crystal  space group  case  theory  remark  result  measured
Ga1 O4 V2  Fd$\bar{3}$m  (110) biaxial strain, ε = +2%  DFT-LDA  -  density of states within about 0.4 eV of the Fermi level 0.684 states/eV per atom; energy relative to the unstrained cell 6.633 meV/atom; mean in-plane stress, positive in tension 5.657 GPa  -
Cd1 Co3 O4  P$\bar{4}$m2  -  PET-OMat-S (machine-learned potential)  not the ground state; without LO-TO splitting  highest zone-center phonon frequency 496 cm⁻¹  -
Bi2 Se2 Te1  -  two-dimensional crystal, under an in-plane biaxial strain of +1%  GGA-PBE  -  calculated band gap 1.01 eV  -
Co3 Ge1 Ru1 Si3  R3  [11$\bar{2}$0] axis strained by +1.6%, remaining dimensions unchanged  GGA-PBE  -  mean distance to the nearest neighbour 2.349 Å; shortest distance from Ru to its first shell of neighbours 2.424 Å; longest distance from Ru to its first shell of neighbours 2.891 Å  -
α-boron  -  (10$\bar{1}$0) biaxial strain, ε = -2.4%  HSE  -  calculated smallest direct gap 2.354 eV  B (amorphous): smallest direct gap = 2.08 eV (298 K, onset of direct absorption, tentative assignment, 0.37 um film, optical absorption)
ordered W$_{0.6}$Mo$_{0.4}$  Fmmm  (001) biaxial strain, ε = -1%  GGA-PBEsol  doubtful  energy relative to the unstrained cell 5.278 meV/atom  -
Mg3Tm  Pm-3m  -  CHGNet 0.3.0 (machine-learned potential)  -  longitudinal speed of sound in a polycrystal 3.688 km/s; transverse speed of sound in a polycrystal 1.745 km/s; elastic Debye temperature 200.3 K  -
BiIn2GaO6  R3  -  PBE0  -  calculated smallest direct gap 4.242 eV  -
Al1 La2 O6 Ru1  I4/m  (001) biaxial strain, ε = -0.75%  GGA-PBEsol  -  net magnetic moment 0.10 μB per atom  -
CdZn7S8  P3m1  +3.6% shear strain between [0001] and [1-100]  Stillinger-Weber (force field)  -  energy relative to the unstrained cell 1.999 meV/atom; shear stress 0.888 GPa  -
Li2FeCoO4  P2/m  -  GGA-PBEsol  -  shortest distance from Co to another atom 1.924 Å  -
Ni3 O4  I4$_{1}$/amd  in the Mn$_{3}$O$_{4}$ lattice  HSEsol  -  largest spin moment on one atom 1.690 μB  -
cubic strontium titanate  Pm$\bar{3}$m  (001) biaxial strain, ε = +0.5%  GW (G0W0 from PBE)  -  calculated smallest direct gap 3.515 eV  unstrained SrTiO3 (cubic perovskite, Pm-3m): smallest direct gap = 3.75 eV
WTaS2Se2  -  sheet  GGA-PBE  -  formation energy -0.79 eV per atom  -
C2 Ge1 Mo1  P3m1  -  PET-MAD-S 1.6 (machine-learned potential)  -  volume 12.4 Å³ per atom  -
Bi1 O3 Ru1  R3c  -  GGA-PBE  -  lattice constant a 5.795 Å; lattice constant c 12.74 Å; density 9.628 g/cm³; mean distance to the nearest neighbour 2.129 Å; shortest distance from O to its first shell of neighbours 2.066 Å; longest distance from O to its first shell of neighbours 2.078 Å  -
cobalt monosilicide  P4/mmm  -  GGA-PBEsol  -  volume 10.5 Å³ per atom  -
S3 Ta1 Te1 Ti1  P3m1  -  optB88-vdW  -  formation energy -1.10 eV per atom  -
germanium disulfide  -  two-dimensional crystal, +1.5% in-plane uniaxial strain perpendicular to the shortest lattice vector  GGA-PBEsol  -  mean distance to the nearest neighbour 2.246 Å; height between the outermost atoms 2.837 Å; shortest distance from S to its first shell of neighbours 2.243 Å; longest distance from S to its first shell of neighbours 2.253 Å; transverse strain in the plane 0.071 %  -
Al1 B1 N2  Pmmn  under 2 GPa  PBE0@PBE  -  calculated band gap 5.32 eV  -
CdHfBi2  R-3m  on the lattice of CdTiBi2  GGA-PBEsol  -  density of states within about 0.2 eV of the Fermi level 0.700 states/eV per atom; mean Fermi velocity 5.255 10⁵ m/s  -
wurtzite lithium iodide  -  -  GLLB-SC  -  hole mass (harmonic mean over directions) 0.999 m_e  -
zinc-blende boron antimonide  -  -  MACE-MPA-0+D3(BJ) (machine-learned potential)  without LO-TO splitting  highest zone-center phonon frequency 462 cm⁻¹  -
titanium dioxide-B  -  (100) biaxial strain, ε$_{∥}$ = +1.5%, ε$_{⊥}$ = 0  GFN1-xTB (tight binding)  -  energy relative to the unstrained cell 4.798 meV/atom; mean in-plane stress, positive in tension 4.633 GPa  -